First-principles data

With r2SCAN+D3(BJ), we obtain for As replacing Te (site 3 of 3) in ordered HfNbS$_{2.5}$Te$_{1.5}$ in Pm (1/6 substitution) a ΔE$_{sub}$ of 0.49 eV.